Computed values

[GGA-PBEsol] SnSi in Amm2: mean atomic volume = 26.9 Å³ per atom
[PBEsol+DMFT] hexagonal Rh1 Sn1 in P6_3/mmc, hexagonal: max. long-lived d moment (PM state) = 0.000 μ_B, largest instantaneous d-electron local moment = 1.129 μ_B, quasiparticle mass enhancement = 1.065
[HSE] Ba4AsTe2I in I4/mmm: calculated minimum direct energy gap = 1.475 eV
[DFT-LDA] rhombohedral Al1 In2 N5 Sc2 in R-3m, rhombohedral: effective mass of electrons = 0.42 m_0
[vdW-DF-C09] trigonal Hf1 S6 Ti2 in P-31m, trigonal: lowest optical phonon frequency at Γ (imaginary shown as negative) = 74.00 1/cm
[optB88-vdW] monoclinic ordered SnS1.5Te0.5 in Pm, monoclinic (remark: doubtful: it includes the strain energy of another functional's geometry): ΔE_f = -0.38 eV per atom
[optPBE-vdW] trigonal Al1 Sn1 Te3 in P-31m, trigonal: ΔE_f = -0.24 eV per atom
[r²SCAN] monoclinic Bi2 Cl1 In1 Se3 Te1 in Cm, monoclinic: incompressibility = 28 GPa
[HSE] cubic Ir1 Ti1 Zn2 in F-43m, cubic (remark: doubtful: it includes the strain energy of another functional's geometry): ΔE_f = -0.48 eV per atom
[r²SCAN+D3(BJ)-ATM] tetragonal La1 Lu1 O8 V2 in I-4m2, tetragonal (remark: without LO-TO splitting): highest-frequency Γ mode without LO–TO splitting = 920 1/cm
[GGA-PBEsol] Ba2AgSi in R3m (remark: without LO-TO splitting): highest-frequency Γ mode without LO–TO splitting = 236 1/cm
[PET-MAD-S 1.6+D3(BJ) (machine-learned potential)] trigonal Al2 As1 Bi3 In2 in P3m1, trigonal: ΔE_f = -0.07 eV per atom